| Compound | Symmetry | System | Method | Remark | Result |
|---|---|---|---|---|---|
| La₆TiNbBi₁₀ | P3̄1m, #162 | +1% isotropic strain within the (0001) plane | PBEsol | - | density of states N(E) averaged over approximately E_F ± 0.4 eV 0.588 states/eV per atom; direction-averaged in-plane stress σ_ip (positive for tension) 0.944 GPa |
| Fe9Al2Pt | P-3m1 | - | r2SCAN | - | density of states N(E) averaged over approximately E_F ± 0.4 eV 0.666 states/eV per atom; spin polarisation near the Fermi level -55.45 %; elastic stiffness coefficient c11 254.0 GPa; elastic stiffness coefficient c12 148.5 GPa; elastic stiffness coefficient c13 94.68 GPa; elastic stiffness coefficient c33 253.1 GPa |
| Y₆Au₄AlGa | Fmmm, #69 | - | PBEsol | - | density of states N(E) averaged over approximately E_F ± 0.4 eV 0.640 states/eV per atom |
| Y₄RuNi₃ | I4/mmm, #139 | +0.75% isotropic strain within the (001) plane | HSE06 | - | density of states N(E) averaged over approximately E_F ± 0.4 eV 0.488 states/eV per atom |
| Mo2Ta2S3Te5 | P3m1 | - | LDA | - | density of states N(E) averaged over approximately E_F ± 0.4 eV 0.485 states/eV per atom; max. atomic spin moment m_s 0.000 Bohr magnetons |
| NiAg | Pmma, #51 | spin-paired calculation | optB88-vdW | - | density of states N(E) averaged over approximately E_F ± 0.4 eV 1.653 states/eV per atom |
| Ti₂FeCu₉ | P4/mmm, #123 | - | HSE06 | doubtful: it relaxed to a cell whose proportions differ from the given one's by over 8% | density of states N(E) averaged over approximately E_F ± 0.4 eV 0.420 states/eV per atom; spin polarisation near the Fermi level -2.52 %; max. atomic spin moment m_s 3.543 Bohr magnetons |
| Ti₂FePd₉ | P4/mmm, #123 | +3% shear, axes [001] and [100] | PBEsol | - | density of states N(E) averaged over approximately E_F ± 0.4 eV 0.624 states/eV per atom; spin polarisation near the Fermi level -26.61 %; max. atomic spin moment m_s 3.418 Bohr magnetons; energy difference ΔE with respect to the unstrained lattice 5.016 meV/atom; τ 3.727 GPa |
| HfVNi₄ | Pmmn, #59 | - | PBEsol | - | density of states N(E) averaged over approximately E_F ± 0.4 eV 0.729 states/eV per atom |
| VSeS | R3̄m, #166 | in the TaSeS lattice | r²SCAN+D3(BJ) | - | density of states N(E) averaged over approximately E_F ± 0.4 eV 0.593 states/eV per atom; spin polarisation near the Fermi level 86.60 %; max. atomic spin moment m_s 1.317 Bohr magnetons |
| BaFePtO₆ | P3̄1c, #163 | FM | WC | - | density of states N(E) averaged over approximately E_F ± 0.4 eV 0.509 states/eV per atom; spin polarisation near the Fermi level 23.83 %; max. atomic spin moment m_s 1.959 Bohr magnetons |
| Fe₅Pt₄Ni₄ | I4/m, #87 | at p = 8 GPa | r2SCAN | - | density of states N(E) averaged over approximately E_F ± 0.4 eV 0.759 states/eV per atom; spin polarisation near the Fermi level -62.06 %; max. atomic spin moment m_s 3.067 Bohr magnetons |
| lead metastannate | Fd3̄m, #227 | at p = 4 GPa | r²SCAN+SOC | - | density of states N(E) averaged over approximately E_F ± 0.4 eV 0.538 states/eV per atom |
| Ti₄GaC₃ MAX phase | - | +2% isotropic strain within the (0001) plane | r2SCAN | - | density of states N(E) averaged over approximately E_F ± 0.4 eV 0.242 states/eV per atom; energy difference ΔE with respect to the unstrained lattice 13.03 meV/atom; direction-averaged in-plane stress σ_ip (positive for tension) 8.565 GPa |
| Fe₆Co₅Ni | Immm, #71 | - | PBEsol | - | density of states N(E) averaged over approximately E_F ± 0.4 eV 0.954 states/eV per atom; spin polarisation near the Fermi level -66.60 %; polycrystalline shear modulus in the Voigt-Reuss-Hill approximation 76.18 GPa; E_VRH 204.6 GPa; max. atomic spin moment m_s 2.724 Bohr magnetons; Poisson's ratio (Voigt–Reuss–Hill average) 0.343 |
| HfSnPt₂Se₈ | C2/m, #12 | - | rev-vdW-DF2 | - | density of states N(E) averaged over approximately E_F ± 0.4 eV 0.243 states/eV per atom |
| In₆P₃NSb₂ | P3m1, #156 | - | PBEsol | - | density of states N(E) averaged over approximately E_F ± 0.4 eV 0.119 states/eV per atom |
| ZrFe4Al8 | I4/mmm | at 5 GPa | HISS | - | density of states N(E) averaged over approximately E_F ± 0.4 eV 0.290 states/eV per atom; spin polarisation near the Fermi level -22.78 %; max. atomic spin moment m_s 2.610 Bohr magnetons |
| TaW3S2Se6 | P-6m2 | - | v2-sregTM | - | density of states N(E) averaged over approximately E_F ± 0.4 eV 0.178 states/eV per atom |
| molybdenum mononitride | Pnma, #62 | - | rSCAN | - | density of states N(E) averaged over approximately E_F ± 0.4 eV 0.387 states/eV per atom |
| Ga₃Al₃N₄As₂ | P3m1, #156 | - | PBEsol | - | density of states N(E) averaged over approximately E_F ± 0.4 eV 0.143 states/eV per atom |
| FeCo2B | Pnma | +1% biaxial strain in the (100) plane | TASK | - | density of states N(E) averaged over approximately E_F ± 0.4 eV 0.623 states/eV per atom; spin polarisation near the Fermi level -60.29 % |
| Hf₃Ru₄N₇ | C2/m, #12 | - | r²SCAN+SOC | - | density of states N(E) averaged over approximately E_F ± 0.4 eV 0.532 states/eV per atom |
| HfPdMn | I4mm, #107 | - | r2SCAN | - | density of states N(E) averaged over approximately E_F ± 0.4 eV 0.528 states/eV per atom; polycrystalline shear modulus in the Voigt-Reuss-Hill approximation 57.72 GPa; E_VRH 150.8 GPa; max. atomic spin moment m_s 3.843 Bohr magnetons; Poisson's ratio (Voigt–Reuss–Hill average) 0.306; polycrystalline longitudinal elastic wave velocity v_l 4.315 km s⁻¹ |